compound & space group & case & method & remark & result \\
\hline
hexagonal GaN & - & substitutional tin on the gallium site neighboring substitutional manganese on the gallium site, charge +1, spin 2, about C1 symmetry, nucleus: Ga with 4 N at 1.94 to 1.96 Å, 3.16 Å from the atom with the most spin & r2SCAN on HSE06 geometries & the isotropic part lacks core polarization; in a test radical the isotropic part was over 25% off the all-electron value & ⁶⁹Ga isotropic hyperfine coupling 20.0 MHz; anisotropic part (A∥ − a_iso)/2 of the ⁶⁹Ga hyperfine interaction 1.28 MHz \\
O interstitial near the amorphous HfO2/monolayer MoS2 interface & - & 0.1 Å into the monolayer MoS2 from interface 2, bonded to 3 Hf at charge +2, bonded to 3 Hf at charge -2 & HSE06+D3(BJ) & one site in one model; the defect moves or rebonds away from this site; this method missed its lab check & isotropic O-17 hyperfine coupling constant of the atom with the largest spin density, charge state +1 -72.7 MHz \\
amorphous gallium-zinc oxide (1:1 Ga:Zn) & - & Ga atom (with a share of the trapped electrons; neighbours O at 1.90, 1.91 and 1.91 Å; nearest metal Ga at 2.54 Å; 1.88 Å from the defect) at an O vacancy (charge 0; the missing O was bonded to 3 Ga; nearest metals Ga at 1.5 Å, Ga at 1.9 Å, Ga at 2.1 Å, Zn at 3.2 Å and Zn at 3.6 Å) & r²SCAN & such values missed their lab check; a learned potential made the glass; includes a lasting rearrangement of the glass & ⁷¹Ga QCC (C_Q) -22.5 MHz; η (EFG) 0.50 \\
monoclinic ZrO2 & - & substitutional palladium on the zirconium site, net spin 1 μB at charge -3 and 0 μB at charge -4 & DD-r2SCAN & it has rearranged away from the named sites & mass-weighted lattice relaxation ΔQ between the -3 and -4 charge states 12.75 amu^½ Å; largest atom displacement on changing charge state, -3/-4 1.11 Å \\
Ti & P63/mmc & La migration by the vacancy mechanism, on Ti's site, paired with a vacancy of Ti & PBEsol on r2SCAN geometries & not checked against measurements & migration barrier within the (001) plane 1.19 eV; upper bound on the migration barrier for three-dimensional diffusion 1.24 eV; highest transition-state energy among the impurity hops, referenced to the ground-state impurity–vacancy complex 1.19 eV; vacancy–solute binding energy, positive for attraction 1.11 eV \\
gaseous Ir(iPr-amd)(C2H4) & - & name: (N,N'-diisopropylacetamidinato)(ethylene)iridium & G0W0@ωB97X-D3(BJ)//ωB97X-D3(BJ) & not checked against measurements & EB of occupied level 1 (numbered from the HOMO, degenerate levels grouped) 6.4 eV; EB of occupied level 2 (numbered from the HOMO, degenerate levels grouped) 6.5 eV; EB of occupied level 3 (numbered from the HOMO, degenerate levels grouped) 7.5 eV; EB of occupied level 4 (numbered from the HOMO, degenerate levels grouped) 7.9 eV; EB of occupied level 5 (numbered from the HOMO, degenerate levels grouped) 8.7 eV; EB of occupied level 6 (numbered from the HOMO, degenerate levels grouped) 9.6 eV \\
Si dangling bond (backed by one Ge, one O and one Si) near the interface of HfO2/SiO2 on Si0.75Ge0.25(001) strained to Si & - & 0.6 Å into the Si0.75Ge0.25 from interface 1, the upper (001) face of Si0.75Ge0.25 against SiO2, total charge 0, reaction: Si-H + H2S → Si-SH + H2 & HISS + transition-state theory with a kT/h prefactor & one path at one site in one model; an end point may not be fully relaxed; the products have a lower arrangement; not checked against measurements & log10 of the ZPE-corrected reverse rate constant in s⁻¹ at 125 °C -18.9; log10 of the ZPE-corrected reverse rate constant in s⁻¹ at 400 °C -5.7 \\
adsorbate-free Cu (111) facet & - & Nb atom (bonded to 5 F, and to Cu of the surface) of intact adsorbed NbF5, coverage 1.14 per nm² & RPBE ΔSCF on r2SCAN+rVV10 geometries & not checked against measurements; less sure for a transition metal in a compound & work-function-corrected Nb 3d5/2 binding energy shift vs. Nb with 5 bonded F neighbours in NbF5 vapour (Φ of the adsorbate-free surface added) -5.03 eV \\
the reaction chd* → cyclo[CH2CHCHCHCHCH]* + H* on Mo(110) precovered with 1.8 CH2CHCHCH2 per nm² & - & 1.12 nm² cell, chd: 1,3-cyclohexadiene & rev-vdW-DF2 & this method missed its lab check on clean surfaces' barriers; the layer has a lower arrangement that the search missed; any barrier to entering the layer is left out & transition-state energy referenced to the vapour-phase reactant -2.21 eV \\
amorphous indium-gallium oxide (1:1 In:Ga) & - & O atom (bonded to 2 In and 2 Ga; 2.63 Å from the defect) at an O vacancy holding one H (charge +1; as H on metal; the missing O was bonded to 3 Ga; nearest metals Ga at 1.7 Å, Ga at 2.0 Å, Ga at 2.3 Å, Ga at 3.3 Å and In at 3.5 Å) & r²SCAN & such values missed their lab check; a learned potential made the glass & oxygen-17 quadrupolar coupling C_Q 2.88 MHz; η (EFG) 0.02 \\
(OH + H)/Ge(100)-(2×1) (one pair per dimer, all OH on one side of the row) & - & C atom (in C4H10AlO; bonded to 3 H and C; one of 2 alike) of the adsorbed product of the step O-H* + AlMe2(OiPr) → O-AlMe(OiPr)* + CH4, coverage 0.78 per nm² & r2SCAN ΔSCF on r2SCAN+rVV10 geometries & its lab check passed, but had no case like this; the product may have lower forms & binding energy Eb of the carbon 1s level with respect to the vacuum level of the surface without adsorbates (calibrated to one measured line) 289.14 eV \\
zinc-blende GaAs & - & arsenic monovacancy neighboring substitutional tin on the gallium site, net spin 0 μB at charge +2 and 1 μB at charge +1 & HSE06 & one charge is never the lowest (negative U); such energies were too low in their lab check & vertical emission energy for radiative capture of an electron by the defect in charge state +2 0.17 eV; vertical absorption energy for exciting an electron from the defect at charge +1 to the conduction band 0.98 eV; vertical emission energy for recombination of a valence band hole with the defect in charge state +1 0.36 eV; vertical photoionization energy for hole emission from charge state +2 1.18 eV \\
amorphous indium-gallium oxide (1:2 In:Ga) & - & Ga atom (bonded to 4 O; 3.74 Å from the defect) at interstitial H (charge -1; as a hydroxyl; nearest metals Ga at 2.4 Å, In at 2.8 Å, Ga at 2.9 Å, Ga at 3.1 Å and Ga at 3.4 Å) & r²SCAN & not checked against measurements; a learned potential made the glass; metals trap two of the electrons, and in HSE06 such forms are almost never as stable as charge +1; without the cell's charged background, about 0.2 eV higher per unit of positive charge; with the core hole its sign may differ & initial-state ΔBE(Ga 1s) vs. the Ga mean in the defect-free film -0.13 eV; Ga 1s binding energy shift without final-state effects, relative to the same atom in the absence of the defect 0.13 eV \\
4H-SiC & - & interstitial molybdenum, 4H polytype, charge +3, spin 3/2, about C3v symmetry, nucleus: Mo with 6 C at 2.11 to 2.32 Å and 6 Si at 2.27 to 2.56 Å, part of the defect and with the most spin & r2SCAN on HSE06 geometries & transition-metal guests' couplings missed their lab check; the ground state is unsure; the orbital term is left out, and may be large & isotropic hyperfine coupling constant a_iso of ⁹⁵Mo 43.8 MHz; molybdenum-95 axial hyperfine coupling b (A∥ = a + 2b) -1.78 MHz \\
rutile TiO2 & - & substitutional manganese on the titanium site, charge +1, spin 2, about C1 symmetry, nucleus: Ti with 6 O at 1.91 to 2.07 Å, 2.92 Å from the atom with the most spin, mean of 2 alike & PBEsol on HSE06 geometries & not checked against measurements; a lower, rearranged state exists & CQ(⁴⁷Ti) -19.7 MHz \\
the reaction AlH3(N(CH3)3)* → AlH3* + N(CH3)3* on Al-terminated Al3Ti(110) precovered with 15.0 F per nm² & - & 1.4 nm² cell & optB88-vdW//rev-vdW-DF2 & the same calculation in rev-vdW-DF2 missed its lab check on clean surfaces' barriers; the surface itself rearranges; the layer rearranges into a lower form than its reference; an adsorbed state may be short-lived; it may split as it lands; counts from the reactant's rearranged layer; may include a further rebuilding of the surface & transition-state energy relative to the adsorbed reactant 1.39 eV \\
reaction H2* → 2 H* on Si-terminated IrSi(011) (axes b < a < c) precovered with 12.7 H per nm² & - & 1.57 nm² cell & optB88-vdW//rev-vdW-DF2 & the same calculation in rev-vdW-DF2 missed its lab check on clean surfaces' barriers; DFT didn't follow the whole path; the clean surface's value is doubtful & transition-state energy relative to that on the clean surface, both referenced to the gas phase -0.25 eV \\
wurtzite ZnO & - & substitutional nitrogen on the oxygen site neighboring substitutional silver on the zinc site, charge +2, spin 1, about Cs symmetry, nucleus: N with 1 O at 1.26 Å, 1 Zn at 2.05 Å and 1 Ag at 2.13 Å, part of the defect and with the most spin & DD-PBE0 on HSE06 geometries & - & isotropic part of the nitrogen-14 hyperfine tensor 19.2 MHz; axial part b of the ¹⁴N hyperfine interaction (A∥ = a_iso + 2b) -16.5 MHz; CQ(¹⁴N) 2.03 MHz; Voronoi atomic spin population ρ 1.123 electrons \\
bilayer of GaSe-type GaInS2 (S-In-Ga-S from the bottom) on ZrS2 in AbC AccA stacking & - & sites lettered from the bottom, anions in capitals, strained to a common lattice & r2SCAN+rVV10 & not checked against measurements & interlayer spacing d (between the facing atomic planes) 3.042 Å; electrostatic potential step Δφ across the slab (vacuum above minus below) 419.7 mV; interlayer C-mode frequency (rigid-layer approximation) 17.2 cm^-1; interlayer breathing mode frequency in the rigid-layer approximation 34.5 cm^-1; sheet density of electrons donated by the lower layer to the upper layer -0.07 ×10¹² cm⁻² \\
single adatom of Ag at a step of type A (square microfacet) on Os(0001) & - & - & r2SCAN+rVV10 & - & d(Os)_min at the bottom of the step 2.78 Å; Bader charge at the step's foot 0.06 e; absolute value of the Hirshfeld magnetic moment at the step's foot 0.00 μ_B \\
YAG (Y3Al5O12) & Ia-3d & Pb on Al's site, on the 16a site with 6 O neighbours at a mean 1.92 Å & r2SCAN with HSE06 band edges & this method missed its lab check & q_max (stable charge states) 1 e; minimum stable charge q_min -1 e \\
argutite (GeO2) & - & substitutional gold on the germanium site, net spin 0 μB at charge +1 and 1 μB at charge 0, in a metastable form at charge 0 & HISS & such values missed their lab check & ΔE_rel at q = +1, initial geometry q = 0 1.27 eV; Huang–Rhys S of the final charge state +1 after a vertical transition at the geometry of charge state 0 18; ħΩ (charge +1, +1/0 configuration coordinate) 67 meV; ΔE_rel at q = 0, initial geometry q = +1 1.25 eV; Huang–Rhys S of the final charge state 0 after a vertical transition at the geometry of charge state +1 19; ħΩ (charge 0, +1/0 configuration coordinate) 62 meV \\
gaseous TiF3(NH3) & - & name: amminetrifluorotitanium & G0W0@ωB97X-D3(BJ)//ωB97X-D3(BJ) & not checked against measurements & EB of occupied level 7 (numbered from the HOMO, degenerate levels grouped) 14.8 eV; EB of occupied level 8 (numbered from the HOMO, degenerate levels grouped) 15.2 eV; EB of occupied level 9 (numbered from the HOMO, degenerate levels grouped) 19.0 eV; EB of occupied level 10 (numbered from the HOMO, degenerate levels grouped) 30.0 eV; EB of occupied level 11 (numbered from the HOMO, degenerate levels grouped) 34.2 eV; EB of occupied level 12 (numbered from the HOMO, degenerate levels grouped) 35.0 eV \\
β-ZrF4(100) with one added ZrF4 unit & - & reaction Zr(DME)* + 4 F* → ZrF4(DME)(g) (DME = 1,2-dimethoxyethane) at the added Zr atom (originally bonded to 6 F), 1.54 nm² cell & rev-vdW-DF2//r2SCAN+rVV10 & not checked against measurements & ΔE_des of the etch product 2.08 eV \\
Ga_As near the interface of pseudomorphic In0.5Ga0.5As on InP(001) & - & 1.0 Å into the In0.5Ga0.5As from interface 1, at a site bonded to 1 Ga + 3 In & HSE06 & one site in one model; not converged with the cell's size; this method missed its lab check & Fermi level position above the In0.5Ga0.5As VBM where the stable charge state changes between 0 and -1 0.47 eV; CTL (0/-1) depth below the In0.5Ga0.5As CBM 0.04 eV; Fermi level position above the InP VBM where the stable charge state changes between 0 and -1 0.94 eV; CTL (0/-1) depth below the InP CBM 0.38 eV \\
the reaction cyclo[C(CH3)CH2CH2CHCH]* → MeCpH* + H* on Al-terminated D023-ZrAl3(110) & - & MeCpH: 1-methylcyclopentadiene & rev-vdW-DF2 & - & C–H distance in the transition state, breaking bond 1.63 Å; magnitude of the TS imaginary frequency with the slab atoms held fixed 834 cm^-1; net Bader charge of the adsorbate at the transition state -0.94 e; ZPVE correction to the forward barrier height -0.20 eV \\
one Fe interstitial in carbon-doped oxide (SiCOH) with one in four bridges being CH2 & - & charge 0, mean over cells' lowest sites & r²SCAN & this method missed its lab check; the glass is a bond-switching model & nearest-neighbor distance of Fe 1.62 Å \\
MgZnSe2 & P-4m2 & Ru on Zn's site, an ordered alloy & r2SCAN+rVV10 with HSE06 band edges & a further charge may be stable & q_max (stable charge states) 2 e; minimum stable charge q_min -1 e \\
N vacancy decorated with 2 H atoms in the interfacial region of Al2O3 on GaN(0001) & - & 4.1 Å into the GaN from interface 1, the Ga face, (0001), of GaN against Al2O3 & r²SCAN & one site in one model; not checked against measurements & binding energy relative to 2 atomic H (positive if bound), Fermi level at the center of the GaN bandgap 4.58 eV; binding energy relative to 2 free H atoms (positive if bound), Fermi level at the CBM of GaN 4.51 eV \\
the gas-phase ligand exchange SiH2I2 + BCl3 → SiHClI2 + BHCl2 & - & - & ωB97X-D3(BJ) & - & entropy of activation at 298 K and 1 bar (singlet pathway, from separated reactants) -169.7 J/(mol K); ZPE correction to the singlet barrier height measured from the isolated reactants 5.7 kJ mol⁻¹ \\
additional F atom in a-W36Si14N50 & - & mean over cells, most stable site half filled in equilibrium with ideal F2 gas & RPBE on rescaled r2SCAN geometries & not checked against measurements; the glass itself settled at a site, which makes this unsure; a most stable site has a host atom moved to another place, and a lower one may have been missed; a cell of the glass isn't fully settled; a learned potential made the glass & log10 of the gas pressure in bar at 25 °C -113.1; log10 of the gas pressure in bar at 100 °C -88.6; log10 of the gas pressure in bar at 400 °C -45.3 \\
cubic Y2O3 & - & substitutional silicon on the yttrium site, charge +2, C1 but nearly C2 symmetry & r²SCAN & - & interatomic distance d_Si–O from the defect Si, averaged over 4 adjacent O atoms 1.683 Å; net integrated spin magnetization 1 μ_B \\